Fm-3m Ir(110) on P-3m1 Ti2O(01-11) was studied in r2SCAN+rVV10, where its work of separation per unit area equals 5.04 J m-2, its shortest nearest-neighbour distance across the interface equals 2.38 angstrom and its work function difference (Ir minus Ti₂O) equals 1.31 eV.
P-4m2 AlInAs2(100) [zincblende (110)] on P21/c HfO2(111) was studied in r2SCAN+rVV10, where its work of separation per unit area equals 1.15 J m-2, its shortest nearest-neighbour distance across the interface equals 1.84 angstrom and its interfacial dipole energy equals 1.09 eV.
Within r2SCAN+rVV10, the tetragonal BaTiO₃(100)/cubic InP(110) interface is found to have a work of separation per unit area of 0.728 J m-2, a shortest nearest-neighbour distance across the interface of 2.25 angstrom and an interfacial dipole energy of -0.116 eV.
Within r2SCAN+rVV10, Cu(111) on top of Mo-terminated tungsten carbide-type MoC(0001) is found to have an interface separation energy of 3.91 J m-2, a work of adhesion (capped at twice the metal surface energy) of 3.71 J m-2, a Young contact angle θY of 0 degrees and an interfacial spacing d of 2.24 angstrom.